{"formula": "O hopping along O-Si³⁺-O in amorphous SiO2 with an oxygen vacancy (around 1: Si-O-Si 115° and 127°)", "xc": "PET-MAD (a learned potential)", "energy difference for the hop (final minus initial) [eV]": 0.0629, "migration energy [eV]": 1.23}